Calculated properties

At the r²SCAN on r²SCAN+rVV10 geometries level, a Si atom (in C2H6ClSi; bonded to 2 C and Cl, and to 3 Cu of the surface) of reacted SiMe2Cl2 (split into C2H6ClSi (on Cu) and Cl (on Cu)) on bare Cu(111) (coverage 1.14 per nm²) (remark: other products may be lower) shows a Bader charge of Si (ground state) of 1.95 e, a Bader charge of Si (with the core hole, counting its charge) of 1.15 e and an adsorbate's gain of Bader electrons with the core hole (which overstates the charge transfer) of 0.91.

At the transition-state theory on rev-vdW-DF2//r²SCAN+rVV10 level, the reaction [C2H3O2]* + Mo(NMe2)4 → NMe2* + [C2H3O2]Mo(NMe2)3 (Mo(NMe2)4 = tetrakis(dimethylamido)molybdenum) at a full inhibitor layer of acetic acid (bound by AcOH + OH* → C2H3O2* + H2O; 3.4 per nm²) on amorphous SiO2 with 4.1 OH per nm² (1.45 nm² cell, gas at 10 Pa) (remark: not checked against measurements; an unconfirmed saddle; one patch of a glass that a learned potential made; the slab has a lower form; with estimated vibrations) shows a Arrhenius activation energy of the reaction from the adsorbed state (250 °C) of 0.72 eV, a log10 of the rate constant of the reaction from the adsorbed state in s⁻¹ (250 °C) of 6.2, a log10 of the reverse rate constant in s⁻¹ (250 °C) of 4.5 and a log10 of the reaction probability per collision (250 °C) of -10.9.

At the r2SCAN level, polar orthorhombic (Pca21) HfO2 with V on 6.25% of the cation sites and N on 3.12% of the anion sites (stress-free, one quasi-random Hf30V2O62N2 cell) (remark: not checked against measurements) shows a Hill bulk modulus of 190 GPa and a Hill shear modulus of 105 GPa.

According to r²SCAN ΔSCF, the O_As–H_i center in gallium arsenide (GaAs) (charge 0, atom: O with 3 Ga at 1.99 Å, part of the defect) (remark: such values missed their lab check; one k-point can split like atoms by about 0.3 eV) has a core-level O 1s binding-energy shift (relative to O on As's site at charge +1) of -0.48 eV, an initial-state part of the O 1s shift (relative to O on As's site at charge +1) of -0.58 eV and a final-state (screening) part of the O 1s shift (relative to O on As's site at charge +1) of 0.10 eV.

At the LAK on r²SCAN geometries level, an In atom (neighbours O at 2.07, 2.09, 2.09 and 2.10 Å; nearest metal Ga at 3.17 Å; 2.27 Å from the defect) at an O vacancy (charge +1; the missing O was bonded to 2 In and 1 Ga; nearest metals Ga at 2.0 Å, In at 2.3 Å, In at 2.6 Å, Zn at 2.8 Å and In at 3.1 Å) in a-InGaZnO4 (cooling rate 270 K/ps) (remark: a learned potential made the glass; this form is never the stable one in HSE06) shows a net s spin on the atom (in its PAW sphere) of 0.032 electrons, a net p spin on the atom (in its PAW sphere) of 0.037 electrons and a net d spin on the atom (in its PAW sphere) of 0.008 electrons.

At the transition-state theory on r²SCAN+rVV10 level, HfI4 adsorbed on amorphous Al2O3 with 7.2 OH per nm² (1.11 nm² cell) (remark: not checked against measurements; includes a surface proton's move; one patch of a glass that a learned potential made; the slab has a lower form) shows a Arrhenius activation energy of molecular desorption (250 °C) of 2.27 eV, a log10 of the prefactor of molecular desorption in s⁻¹ (250 °C) of 18.8, a log10 of the rate constant of molecular desorption in s⁻¹ (150 °C) of -8.2, a log10 of the rate constant of molecular desorption in s⁻¹ (250 °C) of -3.0, a log10 of the rate constant of molecular desorption in s⁻¹ (350 °C) of 0.5 and a log10 of the rate constant of molecular desorption in s⁻¹ (450 °C) of 3.0.

According to r²SCAN + a Boltzmann size-effect model, orthorhombic copper germanide ((011) top surface, current in that plane and perpendicular to [100], single crystal with fully diffuse surfaces, with the a axis shorter than b) (remark: not checked against measurements; its bulk resistivity comes from a calculation that missed its lab check) has a square-wire resistivity at 295 K (5 nm wide) of 26.6 μΩ cm, a square-wire resistivity at 295 K (10 nm wide) of 17.4 μΩ cm and a square-wire resistivity at 295 K (20 nm wide) of 12.7 μΩ cm.

At the r²SCAN ΔSCF level, a Hf atom (bonded to 7 O at 2.01 to 2.24 Å; 3.2 Å into the monoclinic HfO2(010) from the electrode's outer plane) in a stack of Mo(110)–monoclinic HfO2(010)–Mo(110) junction with O added at an areal density of 5.6 nm⁻² (remark: atoms' shifts narrowly missed their lab check; one small model of the interface; the oxide's binding energies are probably too high) shows a difference of the Hf 4f binding energy from that of gaseous HfF4 (the solid's counted from the Fermi level, and the gas's from the vacuum level) of -8.66 eV.

According to PBEsol + a wind-force scattering model, the hop of a single Pd impurity into an adjacent Rh vacancy in cubic rhodium metal (Rh) (#225) (2.69 Å jump with fractional vector 0, 0.5, 0.5) (remark: the same calculation in r2SCAN missed its lab check; the calculated sign isn't robust; its sign is often wrong in transition metals) has an electron-wind coefficient K, the wind's effective charge times the resistivity (negative if pushed along the electron flow) (current along the jump) of -17 μΩ cm.

According to RPBE ΔSCF on r²SCAN+rVV10 geometries, a surface Al atom (bonded to 6 Ru and 4 Al, and to Cl of the adsorbate; level with the adsorbate-free surface's top heavy atom; one of 2 alike) beside reacted SnCl4 (split into Cl2Sn (on Ru) and 2 × Cl (on Al and Ru)) on bare RuAl (110) substrate (coverage 1.00 per nm²) (remark: its lab check passed, but had no case like this; other products may be lower) has a core-level Al 2p3/2 binding-energy shift (relative to the substrate's own line) of 0.68 eV.

At the RPBE level, V_Al in hexagonal Al5 W1 (#182) (remark: the same calculation in r2SCAN missed its lab check on diffusion in compounds) shows an effective formation energy (stoichiometric crystal at 300 °C) of 1.29 eV.

At the scalar-relativistic PBE0 level, a pair of neutral Be and C atoms in vacuum (lowest electronic state found, relative to the separate atoms) (remark: not checked against measurements) shows an interaction energy (0.6 Å apart) of 47.88 eV, an interaction energy (0.7 Å apart) of 31.23 eV, an interaction energy (0.8 Å apart) of 20.33 eV, an interaction energy (0.9 Å apart) of 12.70 eV, an interaction energy (1 Å apart) of 7.563 eV and an interaction energy (1.1 Å apart) of 3.617 eV.

According to ωB97M-V//ωB97X-D3(BJ), the reaction AsCl2⁺(g) → AsCl(g) + Cl⁺(g) (remark: not checked against measurements) has a dissociation energy at 0 K of 7.55 eV.

According to r²SCAN-D4/SMD//B3LYP-D4 with no outer waters, the aqueous conversion of [Al(C4H3O6)(H2O)3] (octahedral, singlet, ligand bound by 1 alcohol O and 2 carboxyl O, protonated at alcohol O) to [Al(C4H4O6)(OH)(H2O)3] (octahedral, singlet, ligand bound by 1 alcohol O and 1 carboxyl O, protonated at alcohol O and carboxyl O) (balanced by liquid water; ligand, in any protonation state: L-tartrate) (remark: not checked against measurements) has a standard Gibbs energy change at 25 °C of 18.6 kJ/mol.

According to harmonic transition-state theory on r²SCAN+rVV10//rev-vdW-DF2, the loss of one H atom from adsorbed CH3C(CH2)OH to the Ru(10-11) surface, leaving CH3C(CH)OH* and H* (remark: the same calculation in rev-vdW-DF2 missed its lab check on barriers) has a log10 of the forward rate constant in s⁻¹ (200 °C) of 10.5, a log10 of the forward rate constant in s⁻¹ (300 °C) of 11.0, a log10 of the forward rate constant in s⁻¹ (400 °C) of 11.3, a log10 of the backward rate constant in s⁻¹ (300 °C, per site at unit coverages) of 5.1 and a log10 of the reaction probability per collision from the gas (300 °C) of 0.0.

At the ωB97M-V/SMD//B3LYP-D4 level, Si–N bond cleavage by aqueous HF2⁻ in the silicon nitride cluster model Si(NH2)2(OH)-NH2 (3 further explicit waters, etchant at 1 mol/L, an alternative to the lowest path found, associative path) (remark: this method missed its lab check; ωB97M-V's Si-N barriers are far below those from measured etch rates) shows a Gibbs energy barrier at 25 °C (largest rise from the reactants or any minimum reached first) of 35.4 kJ/mol.

At the r²SCAN on r²SCAN+rVV10 geometries level, a C atom (in C3H7O; bonded to H, O and 2 C) of reacted acetone (turned into C3H7O (with H from the slab, on Si)) on Si(100)-(2×1), with one H on each dimer atom (coverage 0.85 per nm²) (remark: other products may be lower) shows a Bader charge of C (ground state) of 0.51 e, a Bader charge of C (with the core hole, counting its charge) of -0.59 e and an adsorbate's gain of Bader electrons with the core hole (which overstates the charge transfer) of 0.17.

At the RPBE//rev-vdW-DF2 level, a layer of adsorbed NH2 on Ni/Si-terminated NiSi(010) (lattice parameters b < a < c) (1.16 nm² cell) (remark: not checked against measurements; the surface itself rearranges; at best metastable in rev-vdW-DF2; lies above a mixture of thinner and denser layers in rev-vdW-DF2) shows a mean formation energy per adsorbate (10.4 per nm², against NH3(g) and H2(g)) of 0.09 eV.

According to r²SCAN + T-matrix, Zr_C in diamond (carbon) (neutral) (remark: not checked against measurements) has a resonant phonon-scattering frequency of 5.0 THz.

According to HSE06 + Boltzmann transport with a constant mean free path, cubic B1 Hf1 Rh3 (#221) (r2SCAN structure) (remark: the same calculation in r2SCAN missed its lab check; its Fermi surface is small, so slight doping could change this greatly; it has a gap, or nearly one, in some functional, so may be no metal; the mean Hall coefficient's sign depends on the scattering that is assumed) has an ordinary weak-field Hall coefficient at 295 K (negative if electron-like) of -279 ×10⁻¹⁰ m³/C.

According to r²SCAN+rVV10, wurtzite AlN with 16.7% Y on the cation sublattice ((0001) film at +2% biaxial strain, one quasi-random Al40Y8N48 cell, single domain) (remark: not checked against measurements) has a piezoelectric constant e33 of 2.15 C/m², a piezoelectric constant e31 of -0.61 C/m², a piezoelectric constant e15 of -0.24 C/m² and a piezoelectric constant e31,f of a clamped film of -1.54 C/m².

According to r²SCAN+rVV10//rev-vdW-DF2, surface decomposition of SiCl2I* to SiClI* + Cl* on the Si termination of Mo3Si(110) (remark: the same calculation in rev-vdW-DF2 missed its lab check) has an activation barrier from the adsorbed reactant of 0.42 eV.

At the r²SCAN+rVV10 level, an unsupported (110) nanosheet comprising 8 cationic layers of orthorhombic Pca21-HfO2 (polar axis c, with 3 × (O replaced by 2 F) on each face per 36 Å² cell) (remark: the same calculation in HSE06 missed its lab check; it may have no barrier to the lower form; only metastable; the k-mesh can miss a band edge) shows an ionisation energy (from the bulk band edge, mean of both faces) of 9.96 eV.

According to r²SCAN+rVV10, wurtzite AlN with 33.3% Gd on the cation sublattice ((0001) film at +3% biaxial strain, one quasi-random Al32Gd16N48 cell, lowest unconstrained path found for polarization reversal in 48 formula units) (remark: 4f levels left out) has a volume per cation site (at the transition state) of 26.72 Å³, a c/a ratio (at the transition state) of 1.502 and a theoretical band gap (at the transition state) of 2.64 eV.

According to RPBE//rev-vdW-DF2, the reaction CH* → C* + H* on Si-terminated Mo5Si3(110) has an activation barrier from the adsorbed reactant of 1.59 eV.

At the r²SCAN+rVV10 level, a freestanding (100)-oriented antipolar Pbca ZrO2 thin film with a thickness of 6 cation layers (indexed on a 10.1 × 5.3 × 5.1 Å cell, 2×1 cell, bare) (remark: the same calculation in HSE06 missed its lab check; the k-mesh can miss a band edge) shows an ionisation energy (from the bulk band edge, mean of both faces) of 8.22 eV.

At the TASK on r²SCAN+rVV10 geometries level, a short-circuited TaN(110)/Hf0.5Zr0.5O2(001)/TaN(110) capacitor with a ferroelectric Pca2_1 film (8 cation planes thick, ordered alloy, rock-salt TaN strained to fit the film, abrupt single-domain model, polarization counted from cubic fluorite) (remark: not checked against measurements) shows an out-of-plane electric field in the film (negative if it opposes the polarization) of -4.0 MV/cm.

According to RPBE//rev-vdW-DF2, NiAl(110) slab with Al/Ni termination and a CH3C adsorbate layer (0.94 nm² cell) (remark: not checked against measurements) has a mean formation energy per adsorbate (7.5 per nm², against CH4(g) and H2(g)) of 3.03 eV, a mean formation energy per adsorbate (8.5 per nm², against CH4(g) and H2(g)) of 3.10 eV and a mean formation energy per adsorbate (9.6 per nm², against CH4(g) and H2(g)) of 3.44 eV.

According to RPBE//PBE0-D3(BJ), the gas-phase reaction cyclo[C(CH(CH3)2)CH2CH2CH(CH3)CH2CH] → cyclo[C(CH(CH3)2)CHCH2CH(CH3)CHCH] + H2 (remark: not checked against measurements) has a reaction enthalpy at 298 K of 89.8 kJ/mol.

At the PBEsol ΔSCF on r²SCAN+rVV10 geometries level, a surface N atom (bonded to 3 H and Si; donating an H bond to Cl, donating an H bond to N; level with the adsorbate-free surface's top heavy atom) beside intact adsorbed TaCl5 on β-Si3N4(0001) with 6.0 NH2 and 6.0 NH per nm² (coverage 0.67 per nm²) (remark: its lab check passed, but had no case like this; a bond of the surface opens) shows a core-level N 1s binding energy (from the vacuum level of the adsorbate-free surface, calibrated to one measured line) of 404.27 eV and a core-level N 1s binding-energy shift (relative to the substrate's own line) of 3.72 eV.

At the ωB97M-V//ωB97X-D3(BJ) level, the process PtOBr2(g) + e⁻ → PtOBr(g) + Br⁺(g) + 2e⁻ (remark: not checked against measurements; includes a large, rough spin-orbit shift; a ground state's spin is unsure; spin-contaminated) shows a thermochemical threshold energy at 0 K of 13.33 eV.

According to r²SCAN+rVV10, tetragonal (P42/nmc) Hf0.5Zr0.5O2 with S on 3.12% of the anion sites (stress-free, one quasi-random Hf16Zr16O62S2 cell) (remark: the tetragonal cell is distorted, and is tetragonal only on average) has a mean Bader charge of Hf of 2.72 e, a mean Bader charge of Zr of 2.67 e, a mean Bader charge of O of -1.35 e and a mean Bader charge of S of -1.12 e.